Compound & Symmetry & System & Method & Shear modulus (Hill average) [GPa] & Young's modulus (Hill average) [GPa] & Elastic constant C11 [GPa] & Elastic constant C12 [GPa] & Elastic constant C44 [GPa] \\
\hline
ordered Cd0.75Zn0.25S & P-43m & same cell size and shape as Cd3ZnSe4 & DFT (LDA) & 23.26 & 57.71 & 57.84 & 26.69 & 30.43 \\